DFT results

crystal	symmetry	functional	remark	formation energy [eV/atom]	observed
alpha-GeSe	Pnma	r2SCAN meta-GGA	doubtful: it includes the strain energy of another functional's geometry	-0.19	formation enthalpy -50.3 kJ/mol (298.15 K, fluorine combustion calorimetry)